Calculations on the (001) facet of AgZr4 in No. 139 (10.6 Å thick layer) with rev-vdW-DF2 yield a work function of 4.3 eV.
With HSE06, we obtain for a thin film exposing the (11-20) face of AlGa2Ni2 (roughly 8 angstroms thick, using the ordered phase's crystallographic axes, outermost aluminum atoms replaced by silicon) a work function of 4.9 eV.
Calculations on the (100) facet of Ga2PdSrZn in No. 119 (4.4 Å thick layer) with HSE06 yield a work function of 3.3 eV.
Calculations on the (10-10) surface of Sr2Zn6Ga3 in P-62m (13.3 Å film) with r2SCAN+D3(BJ)-ATM yield a work function of 3.2 eV.
With HSE06, we obtain for the (110) facet of BiSn2Sr2 in No. 65 (8.7 Å thick layer) a work function of 3.3 eV.
Calculations on the (100) facet of Nb5W2 in No. 139 (8.0 Å thick layer) with PBEsol yield a work function of 3.9 eV.
With MS-PBEl, we obtain for an isolated sheet of ReS3SeW in No. 8 (3-layer slab) (remark: doubtful) a work function of 3.9 eV.
With PBEsol, we obtain for the (010) facet of AgCa2Cu2 in No. 15 (11.1 Å thick layer) a work function of 3.2 eV.
With r2SCAN, we obtain for the (010) facet of BiGePt2 in No. 57 (3.6 Å thick layer) a work function of 4.7 eV.
Calculations on a (101) film of Mn3N2 (about 11 Å thick, with Co for the outermost Mn) with PBEsol (remark: doubtful) yield a work function of 4.9 eV.
Calculations on a thin film exposing the (010) face of Nb3Ru (slab thickness ca. 9 Å, Miller indices {110} in the underlying cubic lattice, Mo substitution at the outermost Nb positions) with PBEsol yield a work function of 4.6 eV.
With PBEsol, we obtain for a (110) film of Ta3Cr (about 9 Å thick, with W for the outermost Cr) a work function of 4.8 eV.
Calculations on a thin film exposing the (110) face of Sn (roughly 8 Å in thickness, outermost Sn sites occupied by Bi) with BLYP yield a work function of 3.7 eV.
With HISS, we obtain for the (101) facet of CuSb2Yb in No. 129 (11.7 Å thick layer) a work function of 5.0 eV.
Calculations on the (110) surface of VPt8 in I4/mmm (11.7 Å film) with HSE06 yield a work function of 5.4 eV.
With PBEsol, we obtain for the (010) surface of VNiGe in Pnma (5.4 Å film) (remark: doubtful) a work function of 4.6 eV.